Simulation summary

Ga vacancy near the interface of Al2O3 on GaN(0001), 4.2 Å deep in GaN from interface 2, the N-polar (000-1) face of GaN in contact with Al2O3, 4-fold N coordinated by TASK (remark: one site in one model; one charge is only metastable; the defect moves or rebonds away from this site; includes a wider rearrangement of the stack; not converged with the cell's size; an unsure charge correction; the same calculation in HSE06 missed its lab check) => +4/+3 trap level above the GaN valence band edge -0.49 eV
alpha-Al2O3, C–C complex (CAl–CO), charge -1, atom: O with 1 C at 1.46 Å and 3 Al at 1.98 to 2.09 Å, 1.5 Å from the defect by HSE06 ΔSCF on r²SCAN geometries (remark: such values missed their lab check) => E_B(O 1s) − E_B(O 1s, perfect crystal) 0.81 eV
β-Si3N4(0001) with 6.0 NH2 and 6.0 NH per nm², adsorbed product of the step N-H* + Hf(NEt2)4 → N-Hf(NEt2)3* + HNEt2, coverage 0.67 per nm² by r²SCAN on r²SCAN+rVV10 geometries (remark: the product may have lower forms) => change in the vacuum energy level from the adsorbate-free to the adsorbate-covered surface 0.37 eV
gas-phase dissociative ionization e⁻ + GeH2(NHMe2) → GeH(NHMe2)⁺ + H + 2 e⁻ by r²SCAN-D4//ωB97X-D3(BJ) (remark: not checked against measurements) => thermochemical reaction threshold ΔE(0 K) 9.18 eV